DFT results

formula & space group & case & method & remark & result \\
\hline
tetragonal intermetallic HfIrRh$_{2}$ & P4/mmm, no. 123 & - & rev-vdW-DF2 & - & average Fermi velocity 4.483 10⁵ m/s \\
tetragonal intermetallic ZnNbPt$_{2}$ & P4/mmm, no. 123 & on the lattice of MgNbPt2 & LDA & doubtful & average Fermi velocity 6.091 10⁵ m/s \\
tetragonal intermetallic MgCd$_{2}$Sn & P4/mmm, no. 123 & - & BEEF-vdW & doubtful & average Fermi velocity 10.76 10⁵ m/s \\
tetragonal intermetallic Ta$_{2}$AgAl & I4/mmm, no. 139 & - & SCAN & doubtful & average Fermi velocity 4.704 10⁵ m/s \\
Ru2AlCu & R-3m & on the lattice of Ru2NiCu & PBEsol & - & average Fermi velocity 3.045 10⁵ m/s \\
tetragonal intermetallic MgPt$_{2}$In & P4/mmm, no. 123 & - & N12-SX & doubtful & average Fermi velocity 12.13 10⁵ m/s \\
tetragonal intermetallic WAl$_{2}$Cu & P4/mmm, no. 123 & - & LDA & doubtful & average Fermi velocity 6.042 10⁵ m/s \\
cubic intermetallic RhIn$_{2}$ & Fm$\bar{3}$m, no. 225 & - & PBEsol & - & average Fermi velocity 8.492 10⁵ m/s; G$_{H}$ 31.54 GPa; aggregate Young's modulus Y (VRH) 86.26 GPa; orientationally averaged unscreened plasma frequency 7.125 eV; mean ρ$_{0}$ × λ over crystal directions 8.916 10⁻¹⁶ Ω m²; E − E(I4/mcm) 52.93 meV per atom \\
orthorhombic tin triphosphide & Pmm2, no. 25 & on the lattice of SnAs3 & r2SCAN & doubtful & average Fermi velocity 4.475 10⁵ m/s \\
orthorhombic indium tin antimonide InSnSb$_{2}$ & Cmmm, no. 65 & on the lattice of AuSnSb2 & r2SCAN & doubtful & average Fermi velocity 9.466 10⁵ m/s \\
RuAu3 & Pm-3m & - & PBEsol & - & average Fermi velocity 2.380 10⁵ m/s; orientationally averaged unscreened plasma frequency 4.115 eV; mean ρ$_{0}$ × λ over crystal directions 9.386 10⁻¹⁶ Ω m² \\
AuIn2 & P4/mmm & - & r2SCAN-L & doubtful & average Fermi velocity 9.515 10⁵ m/s \\
rhombohedral Y$_{2}$TeSe & R3m, no. 160 & +1.5% uniaxial strain along [11-20], other dimensions held & r2SCAN & doubtful & average Fermi velocity 2.803 10⁵ m/s \\
tetragonal intermetallic Ba$_{2}$ZnCu & P4/mmm, no. 123 & on the lattice of Ba2AuCu & rev-vdW-DF2 & doubtful & average Fermi velocity 3.628 10⁵ m/s \\
tetragonal intermetallic Ni$_{2}$CuGa & P4/mmm, no. 123 & +6.75% shear strain between [110] and [001] & HSEsol & doubtful & average Fermi velocity 5.818 10⁵ m/s \\
ZnSbAs2 & Cm & - & r2SCAN & doubtful & average Fermi velocity 7.484 10⁵ m/s \\